DFT results

crystal & symmetry & theory & result \\
\hline
ZrSi$_{2}$C$_{3}$ & I$\bar{4}$m2, no. 119 & HSE06 hybrid DFT & theoretical band gap 1.07 eV \\
TaWSi$_{2}$As$_{2}$ & P4mm, no. 99 & MS-PBEl & V/N 15.6 A^3/atom \\